Simulation summary

gaseous AsOBr3, name: tribromooxoarsenic / ωB97M-V//ωB97X-D3(BJ) / O 2p weight in the hole orbital created by vertical ionization: 77 % / Br 4p weight in the hole orbital created by vertical ionization: 20 % / root-mean-square (RMS) radius of the orbital from which the electron is removed in vertical ionization: 1.7 Å
gaseous As(OH)3, name: trihydroxyarsine / ωB97M-V//ωB97X-D3(BJ) / O 2p weight in the hole orbital created by vertical ionization: 49 % / As 4p weight in the hole orbital created by vertical ionization: 26 % / As 4s weight in the hole orbital created by vertical ionization: 19 % / root-mean-square (RMS) radius of the orbital from which the electron is removed in vertical ionization: 1.7 Å
gaseous Al(OiPr)3, name: triisopropoxoaluminium / ωB97M-V//ωB97X-D3(BJ) / O 2p weight in the hole orbital created by vertical ionization: 70 % / C 2p weight in the hole orbital created by vertical ionization: 23 % / root-mean-square (RMS) radius of the orbital from which the electron is removed in vertical ionization: 2.0 Å
gaseous EtCOOH, name: propionic acid / ωB97M-V//ωB97X-D3(BJ) / O 2p weight in the hole orbital created by vertical ionization: 84 % / C 2p weight in the hole orbital created by vertical ionization: 11 % / root-mean-square (RMS) radius of the orbital from which the electron is removed in vertical ionization: 1.4 Å
gaseous OsO3F, name: fluorotrioxoosmium / ωB97M-V//ωB97X-D3(BJ) / O 2p weight in the hole orbital created by vertical ionization: 48 % / Os 5d weight in the hole orbital created by vertical ionization: 42 % / F 2p weight in the hole orbital created by vertical ionization: 6 % / root-mean-square (RMS) radius of the orbital from which the electron is removed in vertical ionization: 1.4 Å
gaseous GaF(OH)2, name: fluorodihydroxogallium / ωB97M-V//ωB97X-D3(BJ) / O 2p weight in the hole orbital created by vertical ionization: 99 % / root-mean-square (RMS) radius of the orbital from which the electron is removed in vertical ionization: 1.8 Å
gaseous CF3SO3H, name: trifluoromethanesulfonic acid / ωB97M-V//ωB97X-D3(BJ) / O 2p weight in the hole orbital created by vertical ionization: 66 % / F 2p weight in the hole orbital created by vertical ionization: 15 % / C 2p weight in the hole orbital created by vertical ionization: 8 % / C 2s weight in the hole orbital created by vertical ionization: 5 % / proportion of the orbital vacated on vertical ionisation lying outside the occupied shells of the free atoms: 5 % / root-mean-square (RMS) radius of the orbital from which the electron is removed in vertical ionization: 1.8 Å
gaseous ZnCl(OAc), name: (acetato)chlorozinc / ωB97M-V//ωB97X-D3(BJ) / O 2p weight in the hole orbital created by vertical ionization: 57 % / Cl 3p weight in the hole orbital created by vertical ionization: 35 % / Zn 3d weight in the hole orbital created by vertical ionization: 6 % / root-mean-square (RMS) radius of the orbital from which the electron is removed in vertical ionization: 2.2 Å
gaseous HfOF2, name: difluorooxohafnium / ωB97M-V//ωB97X-D3(BJ) / O 2p weight in the hole orbital created by vertical ionization: 81 % / Hf 5d weight in the hole orbital created by vertical ionization: 11 % / F 2p weight in the hole orbital created by vertical ionization: 6 % / root-mean-square (RMS) radius of the orbital from which the electron is removed in vertical ionization: 1.2 Å
gaseous HNO, name: nitroxyl / ωB97M-V//ωB97X-D3(BJ) / O 2p weight in the hole orbital created by vertical ionization: 55 % / N 2p weight in the hole orbital created by vertical ionization: 28 % / H 1s weight in the hole orbital created by vertical ionization: 8 % / N 2s weight in the hole orbital created by vertical ionization: 7 % / root-mean-square (RMS) radius of the orbital from which the electron is removed in vertical ionization: 1.2 Å
gaseous Si(OMe)3(O2CH), name: (formato)trimethoxysilane / ωB97M-V//ωB97X-D3(BJ) / O 2p weight in the hole orbital created by vertical ionization: 78 % / H 1s weight in the hole orbital created by vertical ionization: 14 % / C 2p weight in the hole orbital created by vertical ionization: 7 % / root-mean-square (RMS) radius of the orbital from which the electron is removed in vertical ionization: 2.1 Å
gaseous Zn(OEt)2, name: diethoxozinc / ωB97M-V//ωB97X-D3(BJ) / O 2p weight in the hole orbital created by vertical ionization: 74 % / H 1s weight in the hole orbital created by vertical ionization: 14 % / C 2p weight in the hole orbital created by vertical ionization: 6 % / root-mean-square (RMS) radius of the orbital from which the electron is removed in vertical ionization: 1.5 Å